DFT results

Within r²SCAN, B6Er2Re (space group Pbam, #55) is found to have a reflectance (450 nm) of 42 %, a reflectance (550 nm) of 41 %, a reflectance (633 nm) of 40 % and a reflectance (650 nm) of 40 %.
GaH2Rb (space group Pnma, #62) was studied in r²SCAN, where its shear modulus equals 11.9 GPa, its Young's modulus equals 29.2 GPa, its Poisson ratio equals 0.23, its density equals 3.29 g/cm³, its hydrostatic bulk modulus equals 16.6 GPa and its universal anisotropy index equals 1.4.
AsO4Pd2 (space group P-1, #2) was studied in r²SCAN, where its states at the Fermi level per eV per atom of its element (Pd 4d) equals 0.50, its states at the Fermi level per eV per atom of its element (As 4s) equals 0.010, its states at the Fermi level per eV per atom of its element (As 4p) equals 0.044 and its states at the Fermi level per eV per atom of its element (O 2p) equals 0.21.
Within r²SCAN, Hf2MnFe (space group P4/mmm) is found to have an electrons per atom (filled shells, Hf 5d) of 3.2, a band centre from the Fermi level (filled shells, Hf 5d) of -2.13 eV, an electrons per atom (filled shells, Mn 3d) of 5.7, a band centre from the Fermi level (filled shells, Mn 3d) of -2.53 eV, an electrons per atom (filled shells, Fe 3d) of 6.8 and a band centre from the Fermi level (filled shells, Fe 3d) of -1.88 eV.